Compound, Symmetry, System, Method, Calculated band gap [eV]
ZnMg4Se5 (100), "I-4m2, No. 119", 8.3 Å thick film, HSE06, 3.50
TaGeTe4, "Cmc21, No. 36", "isolated sheet, 1-layer", rVV10, 0.00